ωB97X-D3(BJ) predicts that the protonolysis reaction Ga(C2H5)3(g) + CH3SH(g) → Ga(C2H5)2(CH3S)(g) + C2H6(g) has a Ga-C distance (reacting bond in the first reactant) of 1.98 Å, a Ga-C Mayer bond order (reacting bond in the first reactant) of 1.01, a Hirshfeld charge on the Ga in the first reactant of 0.50 e, a H-S distance (reacting bond in the second reactant) of 1.34 Å and a H-S Mayer bond order (reacting bond in the second reactant) of 0.98.
ωB97X-D3(BJ) gives the prereaction complex for gas-phase formation of Ga(C2H5)(OH)2 and C2H6 from Ga(C2H5)2(OH) and H2O by protonolysis (S = 0) a Ga-C distance (bond that the reaction breaks) of 1.97 Å, a Ga-C Mayer bond order (bond that the reaction breaks) of 1.00, a H-O distance (bond that the reaction breaks) of 0.97 Å, a H-O Mayer bond order (bond that the reaction breaks) of 0.96, a Ga-O distance (bond that the reaction forms) of 2.21 Å and a Ga-O Mayer bond order (bond that the reaction forms) of 0.34.